Simulation summary

HSE12s gives cubic AuCoP (space group #216) a magnetization M of 0.67 μB/atom.